DFT results

Formula; Symmetry; Theory; Formation energy [eV per atom]
Ga6PSb4As; C2; DFT-r2SCAN; -0.29
Bi2ScS4Cl; C2/m; DFT-r2SCAN; -1.14